Computed values

1. K2NiF4-type Ba2O4Zr, Fe interstitial defect: DFT-r2SCAN binding energy of one added Fe atom -4.29 eV, volume that one added Fe atom takes up 13.0 Å³, change of the cell's net moment with one Fe atom added 2 μB
2. Mg2TeSe (space group R3m), interstitial Fe: r²SCAN+rVV10 binding energy of one added Fe atom -3.04 eV, volume that one added Fe atom takes up 3.9 Å³, change of the cell's net moment with one Fe atom added 2 μB
3. orthorhombic indium(III) molybdate, Fe interstitial defect: DFT-r2SCAN binding energy of one added Fe atom -1.96 eV, volume that one added Fe atom takes up -30.7 Å³, change of the cell's net moment with one Fe atom added 4 μB
4. MgB7 (space group Imma), interstitial Fe: DFT-r2SCAN binding energy of one added Fe atom -2.27 eV, volume that one added Fe atom takes up 8.7 Å³, change of the cell's net moment with one Fe atom added 2 μB
5. hexagonal AlC3Ti4 (space group P63/mmc), Fe interstitial defect: DFT-r2SCAN (remark: with the framework broken) binding energy of one added Fe atom -1.48 eV
6. anti-bixbyite trizinc dinitride, Fe interstitial defect: DFT-r2SCAN (remark: may include the filling of a band, with the framework broken) binding energy of one added Fe atom -2.87 eV
7. cubic Mo3NZn2 (space group P4132), Fe interstitial defect: DFT-r2SCAN binding energy of one added Fe atom -4.10 eV, volume that one added Fe atom takes up 15.8 Å³, change of the cell's net moment with one Fe atom added 2.19 μB
8. tetragonal Hf2N3Ti (space group I4/mmm), Fe interstitial defect: DFT-r2SCAN binding energy of one added Fe atom -4.84 eV, volume that one added Fe atom takes up 13.1 Å³, change of the cell's net moment with one Fe atom added 0.33 μB